Computed values

- Ca2CuAl3 (space group P63/mmc), (10-10) surface, 9.7 Å film: DFT (PBEsol) N(E) within ~0.2 eV of E_F 0.516 states/eV per atom
- HfTi3Mn2 (space group P4/mmm): DFT (PBEsol) N(E) within ~0.2 eV of E_F 1.190 states/eV per atom, G_H 39.71 GPa, E_VRH 109.5 GPa, elastic stiffness constant C11 283.8 GPa, elastic stiffness constant C12 94.54 GPa, elastic stiffness constant C13 105.0 GPa
- CoCu₈ (space group I4/mmm, no. 139): HSE06 hybrid DFT N(E) within ~0.2 eV of E_F 0.237 states/eV per atom, spin polarization near the Fermi level -4.14 %, largest on-site spin moment 1.972 μB
- In₅As₂Sb₃ (110) (space group C2/m, no. 12), 7.8 Å slab: HSE06 hybrid DFT (remark: doubtful: the cells may differ in a second way, such as a distortion that only some of them made, so their differences needn't come from the stated change) N(E) within ~0.2 eV of E_F 0.141 states/eV per atom